DFT results

1. a free-standing (111) film of 2 cation layers cut from cubic P-43m HfO2, bare: r²SCAN+rVV10 (remark: not checked against measurements; the film left that phase as it relaxed, and what it became depends on the search) eff. coordination no., cation layer 1 from the surface, avg. of both faces 6.8
2. slab model of the orthorhombic Pca21 Hf0.5Zr0.5O2 (101) surface (free-standing, 8 cation layers), 4 H2O adsorbed for every 37 Å² of each face, alternately stacked Hf and Zr planes, polar direction parallel to c: r²SCAN+rVV10 (remark: not checked against measurements; it may have no barrier to the lower form; only metastable) effective coordination number (ECN) in cation layer 1, counting from the positively polarised face 6.4, effective coordination number (ECN) in cation layer 2, counting from the positively polarised face 6.6, effective coordination number (ECN) in cation layer 3, counting from the positively polarised face 6.6, effective coordination number (ECN) in cation layer 4, counting from the positively polarised face 6.4, effective coordination number (ECN) in cation layer 5, counting from the positively polarised face 6.5, effective coordination number (ECN) in cation layer 6, counting from the positively polarised face 6.4
3. slab model of the orthorhombic Pca21 ZrO2 (110) surface (free-standing, 8 cation layers), polar axis ∥ c, 3 O_ads (peroxide)/37 Å² on each face: r²SCAN+rVV10 (remark: not checked against measurements) eff. coordination no., cation layer 1 from the surface, avg. of both faces 6.7, eff. coordination no., cation layer 2 from the surface, avg. of both faces 6.9, eff. coordination no., cation layer 3 from the surface, avg. of both faces 6.8, eff. coordination no., cation layer 4 from the surface, avg. of both faces 6.7